Computed values

According to ωB97X-D3(BJ), the gas-phase protolysis SiH(N(CH3)2)3 + PH3 → CH3N(CH3)Si(N(CH3)2)(PH2)N(CH3)CH3 + H2 has a length of the reacting Si–H bond in the first reactant of 1.49 Å, a Mayer bond order of the first reactant's reacting silicon–hydrogen bond of 0.97, a Si Hirshfeld charge (first reactant) of 0.41 e, a reacting H-P bond distance in reactant 2 of 1.42 Å and a Mayer bond order of the second reactant's reacting hydrogen–phosphorus bond of 0.98.

At the ωB97X-D3(BJ) level, the first-order saddle point on the gas-phase protolysis pathway from SiHCl3 + CH3SH to SiCl3SCH3 + H2 (singlet path) shows a r(Si–H) for the bond being broken of 1.65 Å, a Mayer bond order of the breaking Si–H bond of 0.60, a r(H–S) for the bond being broken of 1.54 Å, a Mayer bond order of the breaking H–S bond of 0.55, a forming Si–S bond length of 2.28 Å and a MBO of the forming Si–S bond of 0.83.

According to B3LYP-D4/C-PCM, the third transition state in the aqueous cleavage of the Si-H bond of SiH(CH3)2-H (a cluster model of hydrogen-rich SiC or SiCO) by F⁻ (3 further explicit waters, etchant at 1 mol/L, associative path; at this point: H transfer) has a d(Si–H) for the bond to the leaving group of 5.002 Å and an imaginary-mode frequency ν_i (magnitude) of 1341 cm-1.

According to B3LYP-D4/C-PCM, the first transition state in the aqueous cleavage of the Si-H bond of SiH(SiH3)2-H (a cluster model of silicon) by HF (6 further explicit waters, etchant at 1 mol/L, associative path; at this point: Si-F forms and 2 H transfers) has a d(Si–H) for the bond to the leaving group of 1.543 Å, an imaginary-mode frequency ν_i (magnitude) of 82 cm-1, a forming Si–F bond distance of 2.206 Å and a forming bond–leaving group bond angle of 178 degrees.